Computed values

formula & symmetry & system & theory & theoretical Eg (direct) [eV] \\
\hline
Cd6SSe5 & P31m & (10-10) slab, 19.2 Å thick film & r2SCAN meta-GGA & 1.559 \\